compound	system	method	remark	result
baddeleyite-type HfO2	Si_Hf-O_i complex, in its lowest form at each charge	DD-r2SCAN	not checked against measurements	Ω_rel for q = +1 with EF at the valence-band maximum 0.0 Å^3; trace of the relaxation volume tensor for q = +1, EF at the CBM 1.3 Å^3
4H-SiC	F_C-V_C complex, in its lowest form at each charge	DFT (r2SCAN)	not checked against measurements	Ω_rel for q = +1 with EF at the valence-band maximum 3.5 Å^3; trace of the relaxation volume tensor for q = +1, EF at the CBM 3.9 Å^3; biaxial strain coefficient of the formation energy ((001) plane, tensile strain positive) in charge state +1, Fermi energy at the valence-band maximum 69 meV/%; minimum ∂E_form/∂ε over orientations, uniaxial tension along [100] with lateral relaxation, charge state +1, Fermi level at Ev -58 meV/%; maximum strain derivative of the defect formation energy over orientations, uniaxial tension along [100], charge state +1, Fermi level at the VBM 199 meV/%
Si	Nb_Si, in its lowest form at each charge	DD-r2SCAN	-	relaxation volume of the defect with charge 0 10.2 Å^3; min. slope of formation energy vs. (001) biaxial tensile strain across orientational variants of the defect, charge 0 -98 meV/%; maximum dE_f/dε over defect orientations for biaxial tensile strain in the (001) plane, charge state 0 -44 meV/%; rate of change of the formation energy with uniaxial-stress tensile strain along [110], q = 0, lowest value over orientations -46 meV/%; strain derivative of the defect formation energy for uniaxial stress along [110] (tensile strain positive), charge state 0, maximum over defect orientations -21 meV/%